surface-hydroxylated m-HfO₂(1̄11) (2.3 OH_t and 2.3 OH_br per nm²), surface Hf atom (bonded to 6 O, and to N of the adsorbate; 1.8 Å below the adsorbate-free surface's top heavy atom) beside intact adsorbed MeNH2, at a coverage of 0.76/nm²
functional: PBEsol ΔSCF on r2SCAN+rVV10 geometries
remark: its lab check passed, but had no case like this; less sure for a transition metal in a compound
Hf 4f7/2 chemical shift referenced to the substrate's own Hf 4f7/2 line: 0.08 eV